Computed values

Task: estimate the DFT-PBEsol result for the band of the O-H stretch of OH bonded to Mo (one mode per cell) at the reacting site after the step O-MoCl3(OH)* + H2O → O-MoCl2(OH)2* + HCl (earlier: MoCl5 binds at O-H and loses Cl as HCl, then H2O replaces the grafted group's Cl with OH, releasing HCl) on α-cristobalite SiO2(101) with 4.9 single silanols per nm² (1.6 nm² cell) (remark: the product may have lower forms).
Answer: average length of the stretching bonds 0.980 Å